Computed values

## TaPt [Pm-3m]
OFR2 results
heat of formation: -0.29 eV per atom